DFT results

PBEsol+DMFT run on MnBeZn2O4 in I-42m, -1.6% uniaxial strain along [110] finished: largest lasting moment of a d shell in the paramagnet = 4.816 μB, largest instantaneous moment of a d shell = 4.835 μB